First-principles data

compound & space group & case & experimental value & method & result \\
\hline
Al2 In1 Ni5 & I4/mmm, #139 & - & - & r2SCAN & bulk modulus 173 GPa \\
ZrNi2Rh & Cmcm & - & - & r2SCAN & density 9.41 g/cm³; energy above competing phases 13 meV/atom; cohesive energy 5.65 eV/atom; states at Fermi level 0.63 per eV per atom \\
Bi2 O19 Ta6 & P6$_3$/mcm, #193 & - & - & r2SCAN & elongation of the equilibrium shape 1.2; flatness of the equilibrium shape 1; mean surface energy of the equilibrium shape 0.97 J/m²; formation energy of a 5 nm particle -2.547 eV per atom \\
C1 Ga1 Sm3 & Pnma, #62 & (011) surface & - & r2SCAN & surface energy 1.09 J/m2 \\
CsCl-type SmZn & - & - & - & r2SCAN & shear modulus 29 GPa; Young's modulus 74 GPa \\
B1 SrSe & - & - & optical gap = 3.73 eV (NaCl type, 300 K, absorption edge) & evGW0 & theoretical band gap 4.24 eV \\
Au4Sn & C2/m & - & - & r2SCAN+rVV10 & shear modulus 13 GPa; Young's modulus 37 GPa \\
Ce1 F6 Na1 Rb2 & Fm$\bar{3}$m, #225 & - & - & r2SCAN+U & energy of formation -3.53 eV/atom \\